Task: estimate the r²SCAN result for neutral antisite indium on the silver sublattice in InAgLi2 [F-43m, cubic] (32-atom cell).
Answer: density of states within about 0.4 eV of the Fermi level 0.308 states/eV per atom

Q: What does AM05 give for YNi2B2C [Fmmm]?
A: The density of states within about 0.4 eV of the Fermi level is 0.422 states/eV per atom.

Task: estimate the GGA-PBEsol result for rutile vanadium dioxide [P42/mnm, tetragonal] (under +1.6% of biaxial strain in the (001) plane).
Answer: density of states within about 0.4 eV of the Fermi level 0.544 states/eV per atom, spin polarisation near the Fermi level 65.77 % and largest spin moment on one atom 0.992 μB

Q: What does SCAN give for alpha-Al11La3?
A: The density of states within about 0.4 eV of the Fermi level is 0.351 states/eV per atom.